LAK on r2SCAN geometries gives a Ga atom (bonded to 4 O; 3.01 Å from the defect) at interstitial H (charge -1; as a hydroxyl; nearest metals Ga at 2.3 Å, Ga at 2.4 Å, Ga at 3.0 Å, Ga at 3.0 Å and Ga at 3.1 Å) in low-density amorphous InGaZnO₄ (5.53 g/cm³) (remark: such values missed their lab check; a learned potential made the glass; metals trap two of the electrons, and in HSE06 such forms are almost never as stable as charge +1; includes a lasting rearrangement of the glass) a quadrupole interaction constant C_Q of the ⁷¹Ga nucleus of -14.1 MHz.